Simulation summary

Formula & Symmetry & Case & Method & Result \\
\hline
ordered Mg$_{0.5}$Cd$_{0.5}$S & I$\bar{4}$2d, tetragonal & - & HSE06 & calculated direct gap E$_{g}$^dir 3.25 eV; calculated band gap with SOC 3.24 eV; volumetric mass density 3.31 g cm⁻³; decomposition energy (negative if stable) 37 meV per atom \\
BeGeLi$_{2}$Se$_{4}$ & I$\bar{4}$, tetragonal & - & HSE06 & calculated direct gap E$_{g}$^dir 3.26 eV; calculated band gap with SOC 2.76 eV \\
VRh2Al4 & I4/mmm & - & r²SCAN & mean atomic volume 14.0 Å^3/atom \\
Ca2Rh2Al & Immm & - & r²SCAN & ΔH$_{f}$ -0.67 eV atom⁻¹ \\
InAl3P4 & P-43m & - & HSE06 & magnetic moment 0.00 μB/atom \\
AuAs2 & Pbcn & (100) surface, slab: large & the study of adsorption in BEEF-vdW (on RPBE's structures) & BEEF-vdW ensemble standard deviation of the COOH adsorption energy 0.22 eV; BEEF-vdW ensemble standard deviation of the HCOO adsorption energy 0.28 eV; BEEF-vdW error estimate for the adsorption energy of COOH relative to that of HCOO 0.09 eV \\
KN$_{3}$Nb$_{2}$ & R$\bar{3}$m, rhombohedral & - & r²SCAN & volumetric mass density 5.92 g cm⁻³; decomposition energy (negative if stable) 177 meV per atom; atomisation energy per atom 5.62 eV atom⁻¹; D(E$_{F}$) 0.34 per eV per atom \\
Lu3V7SbSiO24 & P1 & - & HSE06 & mean atomic volume 11.5 Å^3/atom \\
Sc4Hf2N5 & C2/m & - & r²SCAN & bulk modulus B 195 GPa \\
La$_{6}$MoO$_{12}$ & R$\bar{3}$, rhombohedral & H$_\text{i}$ center & r²SCAN, against HSE06's band edges & donor ionization energy ΔE$_{D}$ from the conduction band edge 1.06 eV; deepest defect level measured from the nearest band edge 1.06 eV; defect formation energy of the +1 hydrogen interstitial at the valence band edge with respect to gaseous H$_{2}$ -2.08 eV \\
O$_{40}$SeSr$_{16}$W$_{7}$ & Pm, monoclinic & - & r²SCANh & calculated bandgap energy 4.07 eV \\
Ta4AsSe & P4mm & - & r²SCAN+rVV10 & calculated bandgap energy 0.00 eV \\
Bi2Ir2O7 & Fd-3m & - & r²SCAN & mean atomic volume 12.5 Å^3/atom \\
GaHfLiPt & F$\bar{4}$3m, cubic & - & HSE06 & calculated direct gap E$_{g}$^dir 2.61 eV; calculated band gap with SOC 1.82 eV \\
Al$_{2}$Cu$_{2}$SeTe$_{3}$ & Pmn2$_{1}$, orthorhombic & (010)-oriented surface & r²SCAN+rVV10 & surface energy γ 0.31 J m⁻² \\
FGeHNa$_{2}$O$_{12}$Te$_{3}$ & Cm, monoclinic & - & r²SCAN & mean atomic volume 12.4 Å^3/atom \\